Calculated properties

compound	space group	functional	result
La3WO6Cl3	P63/m	r2SCAN	effective mass of holes in the a–b plane 15 mₑ; c-axis hole mass m$_h$,c 0.96 mₑ
MgInNpCl$_6$ (magnesium indium neptunium chloride)	P-31c, no. 163	r2SCAN+rVV10	effective mass of holes in the a–b plane 21 mₑ
ordered BeTe$_{0.5}$Se$_{0.5}$	I-42d, no. 122	r2SCAN	effective mass of holes in the a–b plane 0.60 mₑ; c-axis hole mass m$_h$,c 0.55 mₑ
PtTiS$_4$ (platinum titanium sulfide)	P2/m, no. 10	r2SCAN+rVV10	hole effective mass at 8° from [10−1] 0.91 mₑ; m$_h$* along b 1.3 mₑ; hole effective mass at 9° from [101] 1.4 mₑ
Y$_2$ZrS$_5$ (yttrium zirconium sulfide)	Cmcm, no. 63	r2SCAN+rVV10	c-axis hole mass m$_h$,c 0.31 mₑ; m$_h$* along b 1.4 mₑ; a-axis hole mass m$_h$,a 7.1 mₑ
DyCdInCl$_6$ (dysprosium cadmium indium chloride)	P-31c, no. 163	r2SCAN+rVV10	effective mass of holes in the a–b plane 1.8 mₑ; c-axis hole mass m$_h$,c 0.82 mₑ
calcite-type indium borate	-	r2SCAN	effective mass of holes in the a–b plane 1.4 mₑ; c-axis hole mass m$_h$,c 4.0 mₑ
BaNi$_2$Sc$_8$O$_{15}$ (barium nickel scandium oxide)	Cmc2$_1$, no. 36	r2SCAN+U	c-axis hole mass m$_h$,c 20 mₑ
Pd3CeK2S6	Fmmm	r2SCAN+rVV10	a-axis hole mass m$_h$,a 2.0 mₑ; c-axis hole mass m$_h$,c 3.0 mₑ; m$_h$* along b 40 mₑ
LiCu$_5$Br$_6$ (lithium copper bromide)	P3m1, no. 156	r2SCAN+rVV10	effective mass of holes in the a–b plane 1.4 mₑ
NaTlTeCl$_6$	P-31c, no. 163	r2SCAN+rVV10	effective mass of holes in the a–b plane 0.85 mₑ; c-axis hole mass m$_h$,c 0.75 mₑ
ZnTiF$_6$ (zinc hexafluorotitanate)	R-3, no. 148	r2SCAN	effective mass of holes in the a–b plane 2.9 mₑ; c-axis hole mass m$_h$,c 3.6 mₑ
C$_{10}$H$_{17}$Cl$_5$ORuS$_2$	P-1, no. 2	r2SCAN+rVV10	m$_h$* along b 6.5 mₑ
AgIrS$_2$ (silver iridium sulfide)	R-3m, no. 166	r2SCAN	effective mass of holes in the a–b plane 1.0 mₑ; c-axis hole mass m$_h$,c 0.53 mₑ
ZnAlON	Pmc2$_1$, no. 26	r2SCAN	a-axis hole mass m$_h$,a 0.39 mₑ; c-axis hole mass m$_h$,c 3.3 mₑ; m$_h$* along b 40 mₑ
Tl2ZrI5Cl	I4mm	r2SCAN+rVV10	effective mass of holes in the a–b plane 0.91 mₑ; c-axis hole mass m$_h$,c 0.57 mₑ
AcCoN3	C2/m	r2SCAN	hole effective mass at 2° from the a axis 1.1 mₑ; m$_h$* along b 15 mₑ; effective mass of holes at 2° to the ab-plane normal 18 mₑ
Rb$_2$PtS$_2$ (rubidium platinum sulfide)	Cmc2$_1$, no. 36	r2SCAN+rVV10	a-axis hole mass m$_h$,a 0.79 mₑ; c-axis hole mass m$_h$,c 2.2 mₑ; m$_h$* along b 6.5 mₑ
high-pressure rhombohedral chlorate of potash	-	r2SCAN	effective mass of holes in the a–b plane 4.5 mₑ; c-axis hole mass m$_h$,c 1.7 mₑ
TlGdZnS3	Cmcm	r2SCAN+rVV10	c-axis hole mass m$_h$,c 0.78 mₑ; a-axis hole mass m$_h$,a 0.84 mₑ; m$_h$* along b 1.9 mₑ
RbMgInCl$_6$ (rubidium magnesium indium chloride)	P312, no. 149	r2SCAN+rVV10	effective mass of holes in the a–b plane 4.7 mₑ; c-axis hole mass m$_h$,c 40 mₑ
Ca2SeS	P4/mmm	r2SCAN	effective mass of holes in the a–b plane 0.77 mₑ; c-axis hole mass m$_h$,c 0.89 mₑ
Sc(BF$_4$)$_3$	P6$_3$/m, no. 176	r2SCAN	c-axis hole mass m$_h$,c 44 mₑ
C$_{15}$H$_8$BrCl$_2$FO	Pc, no. 7	r2SCAN+rVV10	hole effective mass at 21° from the a axis 2.6 mₑ; hole effective mass at 18° from [101] 13 mₑ